Relaxed structures from a DFT study of interstitial N in InAl3P4 (P-43m)

They can include metastable forms and reference structures, such as a clean host or a free molecule. Learned potentials proposed many of the starting structures, and made any amorphous part.

A periodic cell (Al18In6NP24, charge -3), relaxed in r2SCAN with forces of up to 0.17 eV/Å left:
49
Lattice="-5.5794 -5.5794 5.5794 -5.5794 5.5794 5.5794 -5.5794 0 -11.1589" pbc="T T T"
P -7.087 1.428 -7.074
P -9.628 -1.575 -6.989
In -5.534 -0.013 -5.677
In -11.103 -0.092 -5.608
Al -8.389 2.719 -5.595
Al -8.075 -3.109 -5.266
P -9.941 -4.106 -4.13
P -7.051 -1.253 -4.141
P -9.745 1.441 -4.142
Al -11.242 -2.757 -2.775
Al -2.85 -0.063 -2.796
Al -8.412 0.027 -2.767
Al -5.609 2.72 -2.807
Al -11.148 2.828 -2.831
P -4.197 -1.571 -1.56
P -12.598 1.443 -1.63
P -9.62 4.181 -1.581
P -9.759 -1.433 -1.431
P -7.039 1.439 -1.428
P -7.087 -4.103 -1.263
In -5.57 -0.095 -0.066
In -0.075 -0.003 -0.043
Al -8.372 2.829 -0.05
Al -8.42 -2.75 0.056
In -11.284 0.099 0.103
P -12.622 -1.633 1.422
P -1.501 -1.464 1.404
N -12.61 1.383 1.413
P -9.556 1.449 1.42
P -4.156 1.408 1.424
P -9.723 -4.149 1.454
P -7.028 -1.453 1.493
P -7.026 4.107 1.463
Al -13.692 0.294 2.483
Al -11.518 2.466 2.459
Al -5.563 -2.786 2.809
Al -2.842 -0.063 2.791
Al -8.336 0.021 2.788
Al -5.587 2.759 2.782
P -7.093 -4.139 4.068
P -9.733 -1.457 4.095
P -4.129 4.122 4.106
P -7.003 1.426 4.16
Al -8.409 -2.814 5.549
Al -8.413 2.792 5.528
In -11.179 -0.004 5.598
P -7.094 -1.461 6.987
P -9.725 1.453 7.014
Al -8.38 0.014 8.31

A periodic cell (Al18In6NP24, charge -1), relaxed in r2SCAN with forces of up to 0.34 eV/Å left:
49
Lattice="-5.5794 -5.5794 5.5794 -5.5794 5.5794 5.5794 -5.5794 0 -11.1589" pbc="T T T"
P -7.16 1.32 -7.074
Al -8.365 2.802 -5.671
Al -8.44 -2.788 -5.602
In -5.629 -0.03 -5.599
P -9.723 -4.23 -4.228
P -9.728 1.538 -4.22
P -12.551 -1.521 -4.053
P -7.099 -1.465 -4.134
P -4.167 1.398 -4.128
Al -8.316 0.182 -2.907
Al -5.626 -2.763 -2.768
Al -2.837 -0.019 -2.79
Al -11.187 2.803 -2.825
Al -11.144 -3.044 -2.737
P -7.047 -4.172 -1.501
N -9.934 -2.57 -1.487
P -12.675 1.511 -1.492
P -7.005 1.559 -1.485
P -9.724 4.128 -1.496
P -4.173 -1.446 -1.439
P -9.416 -0.945 -1.246
Al -8.605 -2.895 -0.212
In -5.708 -0.041 -0.012
In -11.196 0.172 0.024
Al -8.394 2.818 -0.019
P -7.132 -1.565 1.399
P -12.577 -1.46 1.368
P -4.19 1.414 1.414
P -7.054 4.13 1.45
P -9.708 1.543 1.507
Al -2.898 -0.076 2.741
Al -13.937 -0.036 2.715
Al -8.37 -0.028 2.737
Al -11.112 -2.754 2.758
Al -5.65 -2.816 2.757
Al -5.604 2.76 2.758
P -7.078 -4.155 4.115
P -9.67 -1.452 4.133
P -4.216 -1.499 4.099
P -7.055 1.428 4.106
Al -8.417 2.76 5.547
In -5.615 5.51 5.503
Al -8.361 -2.811 5.609
In -11.177 -0.012 5.553
In -5.606 -0.022 5.586
P -9.725 1.431 7.021
P -7.085 4.099 6.99
Al -8.362 -0.013 8.336
P -9.713 -1.472 9.623

A periodic cell (Al18In6NP24, charge +1), relaxed in r2SCAN with forces of up to 0.24 eV/Å left:
49
Lattice="-5.5794 -5.5794 5.5794 -5.5794 5.5794 5.5794 -5.5794 0 -11.1589" pbc="T T T"
P -7.012 -1.432 -9.703
P -6.994 1.463 -7.094
Al -8.383 2.721 -5.662
Al -8.322 -2.633 -5.629
In -5.505 0.103 -5.606
In -10.997 -5.513 -5.408
P -6.997 -1.322 -4.165
P -9.72 1.468 -4.15
P -9.516 -3.819 -3.936
N -8.364 -4.454 -2.788
Al -5.534 -2.621 -2.833
Al -8.371 0.055 -2.792
Al -11.241 2.71 -2.811
Al -5.508 2.711 -2.77
Al -11.208 -2.623 -2.743
Al -2.694 0.032 -2.735
P -7.22 -3.815 -1.635
P -12.727 1.462 -1.468
P -15.287 -1.416 -1.432
P -4.096 -1.372 -1.436
P -9.74 -1.324 -1.416
P -7.027 1.469 -1.43
P -9.825 3.922 -1.345
In -5.561 0.045 0.038
In -11.232 0.105 0.02
Al -8.42 -2.632 0.055
Al -8.361 2.724 0.081
P -12.495 -1.654 1.336
P -7.033 4.167 1.427
P -9.598 -4.117 1.471
P -7.028 -1.391 1.494
P -9.749 1.465 1.516
P -4.11 1.509 1.475
Al -5.582 -2.761 2.791
Al -13.954 -0.678 2.782
Al -8.389 0.026 2.822
Al -2.774 0.025 2.758
Al -5.582 2.845 2.786
P -9.729 -1.436 4.121
P -4.132 -1.395 4.087
P -7.054 1.513 4.102
P -6.939 -4.093 4.229
In -11.318 0.07 5.405
In -5.603 0.046 5.534
Al -8.371 -2.746 5.596
Al -8.371 2.834 5.564
P -9.802 1.488 6.934
P -7.063 -1.37 7.015
Al -8.468 0.032 8.314

A periodic cell (Al18In6NP24, charge +3), relaxed in r2SCAN with forces of up to 0.48 eV/Å left:
49
Lattice="-5.5794 -5.5794 5.5794 -5.5794 5.5794 5.5794 -5.5794 0 -11.1589" pbc="T T T"
P -7.125 -1.526 -9.606
Al -8.37 0.119 -8.362
P -6.873 1.514 -7.19
Al -8.249 2.716 -5.657
In -5.572 0.089 -5.593
Al -8.629 -2.266 -5.436
N -9.785 -3.301 -4.293
P -9.633 1.435 -4.201
P -12.644 -1.318 -4.063
P -7.007 -1.303 -4.07
Al -10.795 3.09 -3.117
Al -11.028 -2.66 -2.972
Al -5.584 -2.749 -2.802
Al -2.802 0.015 -2.762
Al -8.322 0.105 -2.711
Al -5.479 2.706 -2.709
P -7.066 -4.103 -1.506
P -9.7 -1.38 -1.487
P -4.149 -1.425 -1.434
P -7.005 1.497 -1.379
P -9.695 4.113 -1.38
P -13.296 1.269 -0.74
Al -8.394 -2.757 -0.018
In -5.595 -0.006 0.044
In -11.164 -0.029 0.064
Al -8.341 2.772 0.071
P -14.691 0.833 0.923
P -4.131 1.496 1.445
P -9.652 -4.126 1.454
P -12.494 -1.637 1.462
P -7.078 -1.447 1.461
P -9.742 1.477 1.459
P -7.051 4.164 1.485
Al -5.619 -2.74 2.804
Al -8.422 -0.002 2.778
Al -5.663 2.735 2.757
Al -13.681 -0.302 2.947
P -4.238 -1.247 4.052
P -7.148 1.502 4.096
P -4.162 3.987 4.135
P -7.06 -4.06 4.182
P -9.707 -1.426 4.152
In -5.859 5.327 5.395
Al -8.389 -2.695 5.647
In -11.177 0.006 5.593
In -5.711 0.124 5.559
Al -8.466 2.762 5.578
P -9.763 1.476 7.089
Al -8.529 -0.006 8.459

A periodic cell (Al18In6NP24, charge -2, atomic moments summing to 0.6 μB), relaxed in r2SCAN with forces of up to 0.24 eV/Å left:
49
Lattice="-5.5794 -5.5794 5.5794 -5.5794 5.5794 5.5794 -5.5794 0 -11.1589" pbc="T T T"
P -7.084 1.432 -7.062
P -9.623 -1.579 -6.986
In -5.539 -0.014 -5.669
In -11.106 -0.088 -5.614
Al -8.397 2.74 -5.604
Al -8.112 -3.067 -5.335
P -9.913 -4.106 -4.128
P -7.059 -1.277 -4.133
P -9.74 1.449 -4.146
Al -11.242 -2.764 -2.775
Al -2.85 -0.062 -2.792
Al -8.412 0.041 -2.773
Al -5.603 2.742 -2.804
Al -11.142 2.831 -2.83
P -4.205 -1.576 -1.564
P -12.596 1.435 -1.61
P -9.628 4.183 -1.573
P -9.744 -1.444 -1.441
P -7.041 1.449 -1.44
P -7.085 -4.107 -1.276
In -5.574 -0.088 -0.07
Al -8.384 2.825 -0.058
In -0.066 -0.018 -0.034
In -11.237 0.063 0.042
Al -8.415 -2.759 0.065
P -12.618 -1.577 1.413
P -1.506 -1.473 1.415
N -12.617 1.436 1.425
P -9.591 1.437 1.417
P -4.157 1.405 1.426
P -9.73 -4.149 1.458
P -7.025 -1.455 1.488
P -7.045 4.097 1.46
Al -13.71 0.277 2.512
Al -11.453 2.512 2.512
Al -5.564 -2.795 2.814
Al -2.841 -0.059 2.794
Al -8.343 0.001 2.791
Al -5.597 2.751 2.776
P -7.086 -4.15 4.081
P -9.73 -1.461 4.102
P -4.137 4.118 4.098
P -7.015 1.42 4.152
Al -8.416 2.784 5.528
Al -8.402 -2.822 5.556
In -11.181 -0.019 5.601
P -7.083 -1.463 6.991
P -9.725 1.448 7.019
Al -8.387 -0.002 8.311

A periodic cell (Al18In6NP24, atomic moments summing to 0.5 μB), relaxed in r2SCAN with forces of up to 0.51 eV/Å left:
49
Lattice="-5.5794 -5.5794 5.5794 -5.5794 5.5794 5.5794 -5.5794 0 -11.1589" pbc="T T T"
P -7.122 1.329 -7.049
Al -8.369 2.801 -5.671
Al -8.492 -2.771 -5.627
In -5.634 -0.072 -5.585
P -9.714 -4.215 -4.193
P -9.735 1.532 -4.223
P -7.119 -1.49 -4.131
P -4.167 1.343 -4.106
P -12.52 -1.53 -4.011
Al -8.243 0.22 -2.957
Al -5.625 -2.769 -2.762
Al -2.815 -0.051 -2.773
Al -11.191 2.811 -2.832
Al -11.074 -3.031 -2.662
P -12.705 1.54 -1.498
P -6.984 1.559 -1.485
P -9.726 4.114 -1.492
N -9.848 -2.466 -1.393
P -4.168 -1.464 -1.437
P -9.664 -0.806 -1.426
Al -8.565 -3.034 -0.171
In -5.658 -0.019 -0.023
Al -8.386 2.816 -0.022
In -11.315 0.24 0.104
P -7.204 -1.537 1.292
P -12.575 -1.491 1.386
P -4.167 1.424 1.423
P -9.712 1.544 1.5
P -7.044 4.108 1.454
Al -5.687 -2.817 2.691
Al -13.939 -0.066 2.718
Al -2.871 -0.062 2.742
Al -8.387 -0.022 2.73
Al -11.08 -2.762 2.765
Al -5.596 2.753 2.772
P -7.069 -4.146 4.102
P -9.64 -1.465 4.131
P -4.25 -1.474 4.056
P -12.601 1.355 4.069
P -7.059 1.417 4.098
Al -8.411 2.748 5.546
In -5.611 5.534 5.516
Al -8.329 -2.811 5.623
In -11.155 -0.054 5.558
In -5.622 -0.029 5.59
P -9.73 1.423 7.007
P -7.081 4.105 6.979
Al -8.367 -0.016 8.342
P -9.715 -1.464 9.64

A periodic cell (Al18In6NP24, charge +2, atomic moments summing to 0.6 μB), relaxed in r2SCAN with forces of up to 0.42 eV/Å left:
49
Lattice="-5.5794 -5.5794 5.5794 -5.5794 5.5794 5.5794 -5.5794 0 -11.1589" pbc="T T T"
Al -8.356 0.106 -8.375
P -6.869 1.508 -7.19
Al -8.252 2.726 -5.673
In -5.554 0.09 -5.596
Al -8.627 -2.294 -5.406
N -9.81 -3.229 -4.247
P -9.629 1.438 -4.202
P -12.668 -1.303 -4.054
P -6.997 -1.295 -4.076
P -12.696 4.038 -4.036
Al -10.79 3.093 -3.112
Al -11.041 -2.621 -2.953
Al -5.582 -2.747 -2.807
Al -2.776 0.014 -2.755
Al -8.325 0.1 -2.709
Al -5.482 2.71 -2.722
P -7.052 -4.087 -1.496
P -9.716 -1.353 -1.456
P -4.135 -1.438 -1.442
P -6.999 1.494 -1.381
P -9.668 4.132 -1.396
P -13.372 1.214 -0.71
Al -8.393 -2.749 -0.015
In -5.588 -0.027 0.026
In -11.21 0.003 0.071
Al -8.34 2.779 0.06
P -14.813 0.835 0.981
P -4.121 1.464 1.418
P -9.639 -4.128 1.46
P -12.498 -1.639 1.466
P -7.07 -1.448 1.464
P -9.742 1.478 1.452
P -7.04 4.156 1.476
Al -5.644 2.71 2.723
Al -5.61 -2.743 2.814
Al -8.422 -0.001 2.775
Al -13.704 -0.229 2.882
P -9.702 -1.429 4.149
P -4.218 -1.254 4.063
P -7.134 1.493 4.085
P -4.18 3.937 4.091
P -7.034 -4.081 4.195
In -5.772 5.32 5.423
Al -8.377 -2.706 5.642
In -11.183 0.018 5.582
In -5.707 0.113 5.563
Al -8.45 2.753 5.575
P -9.766 1.478 7.08
Al -8.568 -0.007 8.476

A periodic cell (Al18In6NP24, charge +2, atomic moments summing to 0.5 μB), relaxed in r2SCAN with forces of up to 0.14 eV/Å left:
49
Lattice="-5.5794 -5.5794 5.5794 -5.5794 5.5794 5.5794 -5.5794 0 -11.1589" pbc="T T T"
P -7.009 1.401 -7.108
Al -8.254 2.801 -5.673
Al -8.548 -2.737 -5.552
In -5.58 -0.028 -5.623
In -11.241 5.402 -5.43
P -9.5 1.324 -4.289
P -7.012 -1.529 -4.212
P -9.752 -4.179 -4.13
Al -10.43 2.804 -2.855
Al -11.174 -2.794 -2.824
Al -8.261 -0.074 -2.823
Al -2.82 -0.004 -2.794
N -12.257 2.756 -2.808
P -12.873 1.621 -1.661
P -7 -4.074 -1.482
P -9.702 -1.449 -1.533
P -4.17 -1.44 -1.485
P -7.008 1.463 -1.519
P -9.468 4.238 -1.4
In -11.145 0.147 -0.211
Al -8.393 -2.785 -0.033
In -5.631 -0.027 -0.01
Al -8.266 2.765 0.02
P -12.552 -1.366 1.319
P -9.705 -4.144 1.405
P -9.697 1.457 1.383
P -7.076 -1.487 1.456
P -4.199 1.447 1.453
P -7.029 4.132 1.488
P -1.756 -1.673 1.655
Al -11.136 -2.768 2.705
Al -8.415 -0.027 2.746
Al -13.83 0.076 2.72
Al -11.135 2.776 2.734
Al -5.691 -2.849 2.835
Al -5.632 2.77 2.808
Al -2.975 0.042 2.877
P -9.711 -1.476 4.101
P -7.12 1.454 4.115
P -7.08 -4.232 4.231
P -4.281 -1.449 4.151
P -4.183 4.065 4.175
In -11.225 -0.061 5.512
Al -8.567 2.689 5.511
Al -8.421 -2.818 5.589
In -5.715 0.034 5.615
P -9.84 1.42 7.03
P -7.105 -1.463 7.063
Al -8.57 -0.08 8.304

A periodic cell (Al18In6NP24, charge -1), relaxed in r2SCAN with forces of up to 0.53 eV/Å left:
49
Lattice="-5.5794 -5.5794 5.5794 -5.5794 5.5794 5.5794 -5.5794 0 -11.1589" pbc="T T T"
P -6.959 -1.335 -9.733
Al -8.342 0.037 -8.372
P -9.677 -1.407 -7.042
P -6.999 1.477 -7.031
P -9.694 4.067 -7.012
Al -8.351 -2.761 -5.613
In -5.553 0 -5.597
Al -8.367 2.767 -5.564
P -9.63 -4.124 -4.15
P -12.545 -1.537 -4.138
P -7.023 -1.436 -4.138
P -9.712 1.445 -4.13
Al -11.092 -2.824 -2.81
Al -5.56 -2.739 -2.779
Al -8.363 0.016 -2.807
Al -2.742 0.113 -2.84
Al -11.146 2.832 -2.838
Al -13.818 -0.139 -2.739
P -4.12 -1.291 -1.564
P -9.68 -1.444 -1.48
P -12.582 1.476 -1.489
P -7.047 1.484 -1.481
P -9.679 4.138 -1.483
P -6.971 -4.109 -1.41
Al -8.338 -2.733 -0.005
In -11.151 0.003 -0.022
In -5.596 0.023 -0.015
Al -8.409 2.769 -0.008
N -4.242 -2.974 1.159
P -9.691 -4.081 1.391
P -12.605 -1.447 1.439
P -7.089 -1.349 1.46
P -9.745 1.465 1.458
P -4.155 1.471 1.475
P -7.12 4.052 1.478
Al -5.428 -2.663 2.571
Al -11.151 -2.793 2.754
Al -13.892 0.028 2.797
Al -8.411 0.054 2.827
Al -5.637 2.767 2.837
P -6.988 -3.998 4.051
P -9.706 -1.491 4.092
P -7.152 1.51 4.241
In -5.539 -5.486 5.476
Al -8.374 -2.815 5.569
In -11.2 -0.162 5.586
In -5.607 0.005 5.563
Al -8.479 3.047 5.617
P -9.918 0.976 7.345

A periodic cell (Al18In6NP24, charge +2, atomic moments summing to 0.5 μB), relaxed in r2SCAN with forces of up to 0.21 eV/Å left:
49
Lattice="-5.5794 -5.5794 5.5794 -5.5794 5.5794 5.5794 -5.5794 0 -11.1589" pbc="T T T"
P -7.104 1.467 -7.018
Al -8.411 -2.807 -5.557
Al -8.562 2.706 -5.632
In -5.7 0.037 -5.524
P -9.774 -4.11 -4.111
P -7.093 -1.458 -4.079
P -12.587 -1.43 -4.065
P -9.827 1.431 -4.111
Al -5.592 -2.792 -2.8
Al -8.554 -0.073 -2.845
Al -2.662 -0.078 -2.812
N -6.687 2.822 -2.828
Al -11.198 -2.793 -2.746
Al -11.262 2.742 -2.733
P -7.277 1.676 -1.684
P -7.014 -4.172 -1.501
P -4.106 -1.448 -1.519
P -9.75 -1.492 -1.382
P -9.848 4.135 -1.413
P -12.65 1.365 -1.34
In -5.528 0.157 -0.193
Al -8.261 -2.767 -0.061
In -0.035 -0.014 0.005
Al -8.538 2.852 0.053
In -11.241 -0.161 0.162
P -9.497 -4.257 1.33
P -6.966 -1.346 1.327
P -4.092 1.467 1.406
P -6.991 4.048 1.385
P -1.485 -1.476 1.467
P -9.751 1.407 1.466
P -12.92 -1.614 1.63
Al -5.55 -2.753 2.721
Al -8.26 0.068 2.736
Al -2.814 -0.019 2.77
Al -5.548 2.77 2.754
Al -10.451 -2.914 2.884
Al -14.135 0.059 2.887
P -7 -4.108 4.078
P -4.12 -1.465 4.117
P -7.002 1.501 4.116
P -4.167 4.146 4.103
P -9.468 -1.358 4.206
In -5.631 -0.049 5.529
Al -8.24 -2.793 5.63
In -11.148 -0.023 5.552
Al -8.384 2.797 5.569
P -9.702 1.446 7.005
Al -8.39 0.009 8.381

A periodic cell (Al36In12NP48, charge -1), relaxed in r2SCAN with forces of up to 0.17 eV/Å left:
97
Lattice="5.5794 11.1589 5.5794 5.5794 5.5794 -11.1589 -5.5794 11.1589 -5.5794" pbc="T T T"
Al 2.777 11.16 -13.938
Al 0.007 13.951 -13.946
P 4.126 12.606 -12.604
P 1.451 15.3 -12.614
N 1.245 19.754 -12.601
Al 2.587 19.456 -11.333
In 0.015 11.18 -11.171
Al 2.788 13.958 -11.167
Al 2.845 8.386 -11.1
In 5.585 11.148 -11.124
In -0.015 16.75 -11.143
In 5.487 22.285 -11.143
P 1.484 12.607 -9.695
P -1.453 15.257 -9.699
P 4.123 15.309 -9.726
P 1.446 18.174 -9.673
P 7.035 18.218 -9.691
P 4.081 20.769 -9.723
P 7.011 23.752 -9.711
P 4.228 9.66 -9.598
Al 0 8.378 -8.375
Al 2.82 11.138 -8.358
Al -2.772 11.168 -8.377
Al 0.019 13.943 -8.368
Al 5.572 13.979 -8.386
Al 2.791 16.749 -8.37
Al 5.579 19.564 -8.355
Al 2.809 22.285 -8.408
Al 5.626 8.139 -8.279
P 4.074 12.683 -7.055
P 4.116 23.77 -7.053
P 4.021 6.936 -7.034
P 1.452 9.706 -7.03
P -1.449 12.625 -7.043
P 1.44 15.314 -7.041
P 7.025 15.3 -7.037
P 4.119 18.211 -7.036
P 9.695 18.209 -7.041
P 1.443 20.875 -7.047
P 7.07 20.854 -6.993
P 7.334 10.218 -6.799
In -0.005 5.614 -5.56
Al 2.799 8.363 -5.594
In -0.007 11.162 -5.574
Al -2.801 13.947 -5.588
Al 2.759 13.988 -5.589
Al 8.366 13.976 -5.574
In -0.025 16.766 -5.601
In 5.57 16.762 -5.581
Al 2.782 19.542 -5.592
Al 2.789 25.097 -5.58
In 5.556 11.349 -5.528
P 4.149 9.734 -4.18
P -4.114 12.548 -4.199
P 1.467 7.052 -4.109
P -1.45 9.672 -4.132
P 1.449 12.642 -4.138
P -1.477 15.307 -4.142
P 4.111 15.301 -4.125
P 9.708 15.289 -4.127
P 1.452 18.205 -4.138
P 7.039 18.198 -4.116
P 4.134 20.875 -4.142
P 7.055 12.709 -4.039
Al -0.005 2.801 -2.792
Al 2.796 5.573 -2.797
Al 0.005 8.367 -2.776
Al 5.582 8.383 -2.822
Al -2.777 11.152 -2.817
Al 2.792 11.171 -2.833
Al -0.021 13.967 -2.796
Al 5.554 13.986 -2.755
Al 2.771 16.747 -2.789
Al 8.312 16.681 -2.791
Al 0.032 19.575 -2.808
P 1.45 4.133 -1.458
P 4.108 7.071 -1.485
P 1.447 9.754 -1.488
P -1.454 12.616 -1.495
P 4.094 12.63 -1.467
P 1.426 15.305 -1.456
P 4.117 18.204 -1.467
P -1.41 18.292 -1.462
P 1.49 20.865 -1.477
P 6.997 15.278 -1.412
Al 2.786 8.434 -0.054
In -0.006 11.209 -0.015
In 5.578 11.187 -0.019
Al 2.766 13.967 -0.006
Al 2.778 19.51 0.001
In -0.004 22.291 -0.049
P 1.456 7.129 1.385
P 4.128 9.729 1.438
P 7.034 12.62 1.461
P 4.114 15.295 1.453
Al 2.86 5.758 2.697
Al 2.784 11.173 2.783

A periodic cell (Al36In12NP48, charge +1), relaxed in r2SCAN:
97
Lattice="5.5794 11.1589 5.5794 5.5794 5.5794 -11.1589 -5.5794 11.1589 -5.5794" pbc="T T T"
P 4.123 23.793 -12.611
P 1.34 15.037 -12.496
In 0.009 16.745 -11.161
Al 2.804 13.818 -11.082
Al 2.722 19.627 -11.116
P 4.111 9.7 -9.708
P 1.433 12.542 -9.655
P -1.428 15.255 -9.713
P 4.106 15.289 -9.743
P 1.457 18.196 -9.71
P 4.129 20.87 -9.689
Al 2.8 5.557 -8.357
Al 0.007 13.931 -8.357
Al 5.578 13.969 -8.387
Al 2.782 16.729 -8.377
Al 5.572 19.498 -8.381
Al 2.758 22.287 -8.36
Al 5.509 24.971 -8.377
Al 5.542 8.459 -8.303
Al 2.785 11.121 -8.338
P 4.099 12.644 -7.062
P 4.134 7.028 -7.038
P 1.447 9.675 -7.01
P 7.001 9.796 -7.004
P -1.462 12.605 -7.026
P 1.444 15.293 -7.038
P 7.032 15.286 -7.034
P 4.115 18.18 -7.044
P 1.435 20.839 -7.028
P 7.046 20.805 -7.04
P 4.082 23.701 -7.005
Al 2.799 8.351 -5.57
In -0.003 11.165 -5.573
In 5.546 11.241 -5.554
Al 2.774 13.95 -5.592
Al -2.723 14.038 -5.617
Al 8.382 13.969 -5.576
In 5.575 16.738 -5.578
In 0.025 16.82 -5.614
Al 2.796 19.52 -5.581
Al 8.386 19.489 -5.572
In 5.586 22.264 -5.581
Al 2.787 25.083 -5.565
In -5.422 11.177 -5.422
P -1.337 9.457 -4.241
P -1.426 15.377 -4.159
P 1.501 6.96 -4.145
P 4.121 9.714 -4.136
P 1.443 12.618 -4.121
P 7.055 12.637 -4.107
P 4.126 15.258 -4.143
P 9.745 15.278 -4.101
P 1.471 18.217 -4.105
P 7.052 18.168 -4.115
P 4.128 20.837 -4.112
P -3.935 12.863 -3.935
Al 0.04 14.051 -2.855
Al 2.822 5.54 -2.795
Al 0.077 8.239 -2.776
Al 5.565 8.372 -2.802
Al -2.793 10.434 -2.794
Al 2.779 11.149 -2.8
N -2.784 12.226 -2.788
Al 5.577 13.942 -2.784
Al 2.797 16.709 -2.821
Al 0.001 19.545 -2.774
Al 5.593 19.503 -2.793
Al 2.798 22.294 -2.781
P -1.641 12.876 -1.641
P 1.452 4.123 -1.467
P 4.095 7.063 -1.479
P 1.415 9.711 -1.473
P 4.111 12.602 -1.468
P 7.047 15.257 -1.451
P 4.151 18.123 -1.499
P -1.45 6.989 -1.45
P 1.472 15.288 -1.449
P 1.477 20.856 -1.414
In -0.155 11.194 -0.153
Al 2.78 19.391 -0.069
In 0.018 5.562 0.02
Al 2.774 8.393 -0.002
In 5.577 11.16 -0.004
Al 2.78 13.919 -0.004
In -0.018 16.726 -0.018
In 5.575 16.684 0.005
P 1.451 7.056 1.448
P 1.392 12.574 1.392
P 4.126 9.706 1.455
P 7.041 12.589 1.47
P 4.121 15.226 1.47
P 1.457 18.138 1.458
Al 2.787 5.617 2.788
Al 2.79 11.147 2.791
Al 5.589 13.909 2.81
Al 2.796 16.683 2.797
P 4.192 12.563 4.193

A periodic cell (Al36In12NP48, atomic moments summing to 0.5 μB), relaxed in r2SCAN with forces of up to 0.24 eV/Å left:
97
Lattice="5.5794 11.1589 5.5794 5.5794 5.5794 -11.1589 -5.5794 11.1589 -5.5794" pbc="T T T"
P 4.128 12.583 -12.595
P 1.462 15.264 -12.613
N 1.347 19.875 -12.521
Al 2.626 19.311 -11.29
In 0.014 11.162 -11.168
Al 2.798 13.932 -11.155
In 5.526 22.304 -11.165
Al 2.838 8.386 -11.106
In 5.586 11.134 -11.111
In -0.024 16.675 -11.131
P 3.992 20.799 -9.83
P 1.489 12.584 -9.694
P -1.465 15.224 -9.683
P 4.128 15.292 -9.714
P 1.432 18.107 -9.658
P 7.027 18.216 -9.702
P 7.023 23.741 -9.706
P 4.253 9.631 -9.573
Al 0.008 8.373 -8.366
Al 2.832 11.123 -8.356
Al -2.762 11.163 -8.368
Al 0.022 13.917 -8.365
Al 5.586 13.983 -8.374
Al 8.367 16.763 -8.369
Al 0.02 19.526 -8.383
Al 5.532 19.556 -8.415
Al 2.781 22.294 -8.408
Al 8.366 22.298 -8.361
Al 5.586 25.09 -8.371
Al 2.795 16.707 -8.344
Al 5.702 8.148 -8.214
P 4.059 12.705 -7.055
P 4.115 18.21 -7.054
P 4.119 23.75 -7.058
P 4.077 6.946 -7.006
P 1.47 9.694 -7.027
P 7.093 10.365 -6.988
P -1.439 12.612 -7.026
P 1.426 15.293 -7.025
P 7.034 15.308 -7.033
P 9.704 18.21 -7.028
P 7.037 20.842 -7.029
P 1.454 20.868 -7.042
In -0.003 5.602 -5.555
Al 2.8 8.352 -5.581
In 0.006 11.144 -5.57
Al -2.787 13.94 -5.577
Al 2.752 13.994 -5.566
Al 8.377 13.993 -5.576
In -0.01 16.763 -5.587
In 5.582 16.777 -5.584
Al 2.796 19.539 -5.588
Al 2.787 25.077 -5.583
In 5.454 11.409 -5.44
P -4.084 12.55 -4.153
P 1.479 7.031 -4.102
P -1.431 9.644 -4.137
P 4.147 9.706 -4.148
P 1.449 12.626 -4.122
P -1.459 15.29 -4.123
P 4.124 15.312 -4.128
P 9.721 15.29 -4.118
P 1.464 18.206 -4.135
P 7.051 18.201 -4.11
P 4.138 20.865 -4.131
P 7.056 12.72 -4.048
Al 0.006 2.792 -2.785
Al 2.799 5.555 -2.781
Al 0.009 8.336 -2.771
Al -2.758 11.097 -2.819
Al 2.794 11.163 -2.814
Al -0.002 13.955 -2.779
Al 2.782 16.745 -2.789
Al 8.344 16.701 -2.785
Al 0.055 19.595 -2.812
Al 5.562 14.002 -2.745
P 4.122 7.053 -1.479
P 1.458 9.725 -1.489
P -1.428 12.555 -1.496
P 4.107 12.625 -1.464
P 1.443 15.297 -1.451
P 4.127 18.192 -1.464
P -1.385 18.31 -1.461
P 1.495 20.88 -1.453
P 1.456 4.119 -1.439
P 7.022 15.291 -1.413
Al 2.809 8.429 -0.049
In 0.021 11.158 0.001
In 5.587 11.185 -0.014
Al 2.782 13.959 -0.003
Al 2.785 19.497 -0.002
In 0.002 22.311 -0.02
P 1.461 7.131 1.387
P 4.132 9.738 1.445
P 7.041 12.61 1.469
P 4.127 15.279 1.456
Al 2.944 5.803 2.647
